Calculated properties

- amorphous SiO2 with 1.4 free OH per nm², etch step (*O)3SiF + HF(g) + H2O(g) → (*O)2SiF2 + *OH + H2O(g) (HF breaking the Si-O back bond, with H2O as the proton's relay), at the Si that starts bonded to F at 1.58, O at 1.63, O at 1.63 and O at 1.65 Å, whose 1.65 Å bond breaks, 1.45 nm² cell: r2SCAN+rVV10 (remark: this method missed its lab check on barriers; a barrierless path may exist; a lower path may exist; one patch of a glass that a learned potential made; one site of one small amorphous model; other bonds change too; the saddle covers only part of the step; the surface is metastable, as it has a lower form) energy barrier from the adsorbed reactants to the transition state 0.99 eV, E(TS) − E(separated reactants) -0.21 eV, activation energy of the reverse reaction starting from the adsorbed products 2.44 eV